According to RPBE on r2SCAN geometries, a recoiling In atom in ordered In₀.₅Ga₀.₅As (CuAu-ordered ZB, knock-on atom with 4 As neighbours, 144-atom box at 0 K, recoil direction [1 0.68 -0.52], 62° off the nearest bond, undeflected path passing 1.3 Å from the As atom 4.7 Å ahead, single 10.9 eV recoil run) (remark: not checked against measurements) has a maximum potential energy along the trajectory relative to the perfect crystal of 7.25 eV.
At the RPBE on r2SCAN geometries level, a recoiling N atom in Si₂N₂O (Si2N2O-type structure (a > b > c), 3 Si neighbours, 200 atoms, 0 K, knock-on launched ≈3° from [100], 59° off the nearest bonded-neighbour direction, 1.1 Å impact parameter with the O atom 2.5 Å ahead, single 18.8 eV recoil) (remark: not checked against measurements) shows a maximum potential energy along the trajectory relative to the perfect crystal of 14.65 eV.